DFT results

crystal; case; functional; remark; energy relative to the bulk monoclinic (P21/c) phase and free H2O at 0 K [meV per cation]; energy of the crystal that it was cut from relative to the bulk monoclinic (P21/c) phase [meV per cation]
vacuum-separated HfO₂ (100) slab containing 6 cation planes and constructed from the non-centrosymmetric orthorhombic structure (space group Pca2_1); polar axis c, with 4 H2O taken up on each face per 25 Å² cell; HSE06 on r2SCAN+rVV10 geometries; not checked against measurements; -120.2; 72.4